First-principles data

Q: What does HSE12 give for Al$_4$NPAs$_2$ (space group Pm)?
A: The calculated band-gap energy is 0.69 eV.

Q: What does DFT-PBEsol give for CdHgZn$_5$Te$_7$ (space group R3m)?
A: The calculated band-gap energy is 0.45 eV.

Q: What does PET-MAD-S 1.6 (machine-learned potential) give for TaRh2Al (space group P4/mmm) (remark: without LO-TO splitting)?
A: The ω$_{max}$(Γ) is 333 cm^-1.

Task: estimate the RPA@r2SCAN result for TaPtAl (space group F-43m).
Answer: enthalpy of formation -0.69 eV/atom